Calculated properties

*CH₃NC(CH₃)NCH₂ → *CH₃NC(CH₃)NCH + *H over Ru(0001)
functional: RPBE//rev-vdW-DF2
remark: not checked against measurements
reaction energy with each species adsorbed separately: -0.11 eV

perovskite SrTiO₃ with 2 Ga substituting for Ti and 1 O vacancy per 4 formula units, lowest arrangement found, stress-free, space group Amm2, pseudocubic axes a ≤ b ≤ c, single domain at 0 K and fixed strain
functional: DFT-LDA
remark: the same calculation in r2SCAN+rVV10 missed its lab check; its symmetry isn't settled; omits the quantum motion that keeps real SrTiO3 non-polar
Tr(ε_static)/3: 41.6
static κ along the a axis: 36.0
total (electronic + ionic) dielectric constant along b: 63.7
static permittivity parallel to the c axis: 25.2

α-quartz SiO₂(0001) with a surface concentration of geminal silanols of 9.7 × 10¹⁴ cm⁻², ordered monolayer of the aminosilane C12H29NSi (O-H* + R-SiMe2(NMe2) → O-SiMe2R* + HNMe2, R = octyl), 2.44 molecules/nm², 2 per cell
functional: r²SCAN+rVV10 on rev-vdW-DF2 geometries
remark: this kind of calculation missed its lab check; such changes were mostly too negative
change in work function after coating, taken as the vacuum-level step with band bending neglected: -0.98 eV

Si(110) with a single hydrogen atom chemisorbed on each first-layer silicon atom, etch step (*Si)(*SiH)2SiH + H2O(g) → (*Si)(*SiH)2Si(OH) + H2(g) (H2O replacing H), in-plane cell area of 1.25 nm²
functional: transition-state theory on rev-vdW-DF2//r²SCAN+rVV10
remark: r2SCAN+rVV10 missed its lab check on barriers
base-10 logarithm of the reaction rate in s⁻¹ per unoccupied site, starting from the gaseous reactant at 1 Torr and 25 °C: -19.2
base-10 logarithm of the reaction rate in s⁻¹ per unoccupied site, starting from the gaseous reactant at 1 Torr and 250 °C: -10.0
base-10 logarithm of the reaction rate in s⁻¹ per unoccupied site, starting from the gaseous reactant at 1 Torr and 600 °C: -5.0
log10 of the rate constant in s⁻¹ for reaction from the adsorbed state at 25 °C: -13.1

otherwise H-covered Ge(001) with a (2×1) reconstruction, reaction SiH2I2(g) → SiH2I* + I* (dissociative adsorption) at the two atoms of one dimer (bare Ge and bare Ge), surface supercell of 2.56 nm²
functional: RPBE//r²SCAN+rVV10
remark: not checked against measurements
reactant adsorption energy (negative if bound): 0.20 eV
energy of reaction, from isolated reactants to product: -1.11 eV

H-covered 4H-SiC(0001), neutral N atom on Si's site, 0.98 nm² cell
functional: HSE06-D3(BJ)//r²SCAN+rVV10
remark: r2SCAN+rVV10 missed its lab check; includes a rearrangement of the surface; the dopant has lost some of that site's bonds
segregation energy from the fifth atomic layer to the top atomic layer (negative if favourable): -2.21 eV
segregation energy from the fifth atomic layer to the third atomic layer (negative if favourable): -0.31 eV

elementary step Al(CH₃)₂* + * → Al(CH₃)* + CH₃* on Ni(111)
functional: RPBE//rev-vdW-DF2
remark: this method puts whole depositions too far uphill
reaction energy with each species adsorbed separately: -0.34 eV

gas-phase dissociative electron attachment e⁻ + AlBr3(thf) → AlBr2(thf)⁻ + Br, thf: tetrahydrofuran
functional: B2GP-PLYP-D3(BJ)//ωB97X-D3(BJ)
remark: not checked against measurements
Eth (thermochemical, 0 K): 3.12 eV

In-Ga-Zn oxide (amorphous, 1:1:2 metal atomic ratio), O atom (bonded to 2 Ga and 2 Zn at 1.81 to 2.44 Å), pristine, quenched model 2
functional: LAK on r²SCAN geometries
remark: such values missed their lab check; a learned potential made the glass
C_Q(¹⁷O): -2.67 MHz

In-Ga-Zn oxide (amorphous, 5:1:6 metal atomic ratio), Zn atom (bonded to 4 O at 1.93 to 1.99 Å), pristine, quenched model 3
functional: r2SCAN meta-GGA
remark: such values missed their lab check; a learned potential made the glass
C_Q (e²qQ/h) of ⁶⁷Zn: 21.9 MHz
electric-field-gradient (EFG) asymmetry η: 0.62

NH₂/NH-terminated amorphous Si₃N₄ (4.3 NH₂/nm², 4.3 NH/nm²), reaction Mo(CO)6 → Mo(CO)5* + CO at a full inhibitor layer of butanal (bound by butanal → C4H8O*; 0.9 per nm²), at a gas pressure of 10 Pa, in a 1.16 nm² simulation cell
functional: transition-state theory on optB88-vdW//r²SCAN+rVV10
remark: not checked against measurements; its edge-sharing tetrahedra may be unusually reactive; one patch of a glass that a learned potential made; the slab has a lower form; with estimated vibrations
log10 of the net turnover frequency in s⁻¹ at 150 °C, neglecting competing reactions: -5.3
log10 of the net turnover frequency in s⁻¹ at 250 °C, neglecting competing reactions: -4.3
log10 of the net turnover frequency in s⁻¹ at 350 °C, neglecting competing reactions: -3.7

the gas-phase oxygen transfer Rh(acac) + N2O → RhO(acac) + N2, acac: acetylacetonate
functional: PW6B95-D3(BJ)//ωB97X-D3(BJ)
remark: the same calculation in ωB97M-V missed its lab check on activation energies; a ground state's spin is unsure
ΔH‡(298 K) relative to separated reactants on the triplet surface: 34.2 kJ/mol